Simulation summary

- baddeleyite-type HfO₂, substitutional boron on the hafnium site, net magnetization 1 μB (q = 0), 0 μB (q = -1): HISS (remark: it has rearranged away from the named sites) mass-weighted lattice relaxation ΔQ between the 0 and -1 charge states 3.25 amu^½ Å, largest atomic displacement between the 0 and -1 charge states 0.21 Å
- diamond cubic Si (space group Fd-3m), Au on Si's site next to In on Si's site, net spin 1 μB at charge -1 and 0 μB at charge -2: r2SCAN meta-GGA (remark: one charge would lose its carrier to a band) mass-weighted lattice relaxation ΔQ between the -1 and -2 charge states 2.22 amu^½ Å, largest atomic displacement between the -1 and -2 charge states 0.11 Å
- 4H-SiC, substitutional sulfur on the carbon site, at the h site of C, total magnetic moment 0 μ_B for q = +2 and 1 μ_B for q = +1: HISS mass-weighted lattice relaxation ΔQ between the +2 and +1 charge states 1.40 amu^½ Å, largest atomic displacement between the +2 and +1 charge states 0.23 Å
- alpha-quartz SiO2 (space group P3221), Zn on Si's site, net spin 0 μB at charge 0 and 1 μB at charge -1: HSE06 hybrid DFT mass-weighted lattice relaxation ΔQ between the 0 and -1 charge states 11.93 amu^½ Å, largest atomic displacement between the 0 and -1 charge states 1.21 Å
- beta-Si₃N₄, vacant nitrogen site, N site with 3 Si ligands, mean bond length 1.73 Å, net spin moment 0 μB when the charge is +1 and 1 μB when it is 0: DD-r2SCAN mass-weighted lattice relaxation ΔQ between the +1 and 0 charge states 2.37 amu^½ Å, largest atomic displacement between the +1 and 0 charge states 0.22 Å
- diamond-cubic Ge (space group Fd-3m), Sn on Ge's site next to interstitial H, net spin 0 μB at charge +1 and 1 μB at charge 0, in a metastable form at charge 0: HISS (remark: one charge is never the lowest (negative U); the pair isn't bound at some charges) mass-weighted lattice relaxation ΔQ between the +1 and 0 charge states 1.39 amu^½ Å, largest atomic displacement between the +1 and 0 charge states 0.09 Å
- N DB with two Si back bonds and one Ga back bond near the Si₃N₄/GaN interfaces on the polar faces, depth 1.1 Å in a-Si₃N₄ from interface 1 with the Ga face (0001) of GaN: HSE06 hybrid DFT (remark: one site in one model; this method missed its lab check; includes rebonding) 1D configuration coordinate offset ΔQ, charge states +1/0 3.7 amu^½ Å
- monoclinic ZrO₂, vacant zirconium site, N↑ − N↓ equivalent to 0 μB at q = -2 and 1 μB at q = -3, higher-lying local minimum at q = -2: HISS (remark: one charge is never the lowest (negative U)) mass-weighted lattice relaxation ΔQ between the -2 and -3 charge states 5.60 amu^½ Å, largest atomic displacement between the -2 and -3 charge states 1.01 Å
- InGaZnO₄ (space group P2/m), complex of substitutional tin on the indium site and a vacant oxygen site, ordered cations, In-site coordination 6 O (2.19 Å mean) and O-site coordination 3 In + 1 Zn (2.12 Å mean), magnetic moment 1 μB at charge +2 and 0 μB at charge +1: r2SCAN meta-GGA (remark: one charge is never the lowest (negative U); the pair isn't bound at some charges) mass-weighted lattice relaxation ΔQ between the +2 and +1 charge states 4.99 amu^½ Å, largest atomic displacement between the +2 and +1 charge states 0.46 Å
- c-In₂O₃, substitutional copper on the indium site, In site in a shell of 6 O, mean radius 2.18 Å, charge states 0 and -1 with net moments of 2 μB and 1 μB respectively, the -1 state being metastable: HSE06 hybrid DFT mass-weighted lattice relaxation ΔQ between the 0 and -1 charge states 2.42 amu^½ Å, largest atomic displacement between the 0 and -1 charge states 0.29 Å
- hafnon (HfSiO₄), vacant silicon site, N↑ − N↓ equivalent to 1 μB at q = -1 and 2 μB at q = -2, higher-lying local minimum at q = -1: DD-r2SCAN (remark: may be a broken-symmetry spin state; one charge is never the lowest (negative U); the spin is unsure) mass-weighted lattice relaxation ΔQ between the -1 and -2 charge states 4.03 amu^½ Å, largest atomic displacement between the -1 and -2 charge states 0.20 Å
- alpha-Al₂O₃ (space group R3̄c), interstitial ruthenium atom, net magnetization 1 μB (q = -1), 0 μB (q = -2): HSE06 hybrid DFT (remark: one charge is never the lowest (negative U)) mass-weighted lattice relaxation ΔQ between the -1 and -2 charge states 3.87 amu^½ Å, largest atomic displacement between the -1 and -2 charge states 0.33 Å
- hexagonal La₂O₃ (space group P3̄m1), substitutional aluminum on the lanthanum site, net magnetization 1 μB (q = +1), 0 μB (q = 0): HISS mass-weighted lattice relaxation ΔQ between the +1 and 0 charge states 3.62 amu^½ Å, largest atomic displacement between the +1 and 0 charge states 0.25 Å
- zinc-blende GaP, substitutional oxygen on the phosphorus site, net magnetization 0 μB (q = +1), 1 μB (q = 0): r2SCAN meta-GGA (remark: this level is far from its measurements) mass-weighted lattice relaxation ΔQ between the +1 and 0 charge states 3.43 amu^½ Å, largest atomic displacement between the +1 and 0 charge states 0.38 Å
- H_i close to the Si(001)–Si₃N₄ boundary, 0.5 Å into the Si from interface 1, bonded to 1 N at charge +1, bonded to 1 Si at charge -1: HSE06 hybrid DFT (remark: one site in one model; its depth differs with its charge; this method missed its lab check; includes rebonding) 1D configuration coordinate offset ΔQ, charge states +1/-1 4.7 amu^½ Å
- wurtzite GaN (space group P6₃mc), substitutional potassium on the gallium site, net magnetization 1 μB (q = -1), 0 μB (q = -2): HSE06 hybrid DFT mass-weighted lattice relaxation ΔQ between the -1 and -2 charge states 2.20 amu^½ Å, largest atomic displacement between the -1 and -2 charge states 0.19 Å